DFT results

the gas-phase dissociative electron attachment e⁻ + Hnacnac → CH3NHC(CH2)CHC(CH3)NCH3⁻ + H, parent molecule: N,N'-dimethyl-2,4-pentanediimine (enamine)
functional: r²SCAN-D4//ωB97X-D3(BJ)
remark: not checked against measurements
thermochemical threshold at 0 K: 2.35 eV

F atom elimination from SiF3(NH2) upon gas-phase electron capture to leave the SiF2(NH2)⁻ anion
functional: ωB97M-V//ωB97X-D3(BJ)
remark: not checked against measurements
thermochemical threshold at 0 K: 5.23 eV

electron-impact ion-pair formation from gas-phase SiOI giving SiI⁺ and O⁻
functional: CCSD(T)//ωB97X-D3(BJ)
remark: not checked against measurements
thermochemical threshold at 0 K: 11.39 eV

gas-phase ion-pair formation e⁻ + In(C5Me5)Me → In(C5Me5)⁺ + CH3⁻ + e⁻
functional: ωB97M-V//ωB97X-D3(BJ)
remark: not checked against measurements
thermochemical threshold at 0 K: 7.15 eV